First-principles data

* an O vacancy with added 2 F near the interface of SiO2 on the polar faces of 4H-SiC, 0.9 Å into the amorphous SiO2 from interface 1, the Si face, (0001), of 4H-SiC against SiO2: HSE06 (remark: one site in one model; not checked against measurements) binding energy against dissociation into 2 free F atoms (positive = bound), with charge 0 conserved 9.15 eV, binding energy (positive if bound) relative to 2 free F atoms (Fermi level at the VBM of 4H-SiC) 8.46 eV, binding energy (positive if bound) relative to 2 free F atoms (Fermi level at mid-gap of 4H-SiC) 9.15 eV, binding energy (positive if bound) relative to 2 free F atoms (Fermi level at the CBM of 4H-SiC) 9.15 eV